Calculated properties

HSE gives O8Sr3Ta2 (Pc, #7) a net magnetic moment of 0.00 μB/atom.

r2SCAN+rVV10 predicts that Ba3SnSi3Se (R3c) has a net magnetic moment of 0.00 μB/atom.

r²SCAN predicts that CNTi3 (P3_112, #151) has a bulk modulus of 197 GPa.

an optimally tuned hybrid with spin-orbit coupling gives Cd5HgSe4Te2 (C2, #5) a computed band gap of 1.34 eV.